DFT results

* InSbTe<sub>3</sub> in No. 71: SCAN calculated band gap 0.00 eV